Calculated properties

InLaRb2O4 (#10) was studied in SevenNet-l3i5+D3(BJ) (machine-learned potential) (remark: without LO-TO splitting), where its highest zone-center phonon equals 469 cm-1.